the third intermediate in the aqueous cleavage of the Ti-N bond of TiF3-NHTi(OH)3 (a cluster model of the oxidised surface of a nitride of Ti) by HO2⁻ (keeping its O-O bond), 3 further explicit waters, etchant at 1 mol/L, a path on which the metal first binds the new group; at this point: with the bond whole and a new group other than water on the metal by ωB97M-V/SMD//B3LYP-D4 => Ti-N WBO (bond to leaving group) 0.43, q_IAO(central Ti) 1.52 e, leaving N atom charge (IAO) -0.94 e
first transition state in the aqueous cleavage of the Ti-N bond of Ti(OH)3-NHTi(OH)3 (a cluster model of the oxidised surface of a nitride of Ti) by oxalic acid, 3 further explicit waters, etchant at 1 mol/L, a path on which the metal first binds the new group; at this point: Ti-O forms by ωB97M-V/SMD//B3LYP-D4 => Ti-N WBO (bond to leaving group) 0.46, q_IAO(central Ti) 1.39 e, leaving N atom charge (IAO) -0.91 e, Wiberg bond order (WBO) of the forming titanium–oxygen bond 0.05
second transition state in the aqueous cleavage of the Ti-N bond of Ti(OOH)(OH)2-NHTi(OH)3 (a cluster model of titanium nitride in peroxide) by HO2⁻ (keeping its O-O bond), 3 further explicit waters, etchant at 1 mol/L, a path on which the metal first binds the new group; at this point: H transfer by ωB97M-V/SMD//B3LYP-D4 => Ti-N WBO (bond to leaving group) 0.45, q_IAO(central Ti) 1.38 e, leaving N atom charge (IAO) -0.95 e
the first transition state in the aqueous cleavage of the Ti-N bond of Ti(OH)3-NHTi(OH)3 (a cluster model of the oxidised surface of a nitride of Ti) by HO2⁻ (keeping its O-O bond), 3 further explicit waters, etchant at 1 mol/L, a path on which the metal first binds the new group; at this point: Ti-O forms by ωB97M-V/SMD//B3LYP-D4 => Ti-N WBO (bond to leaving group) 0.61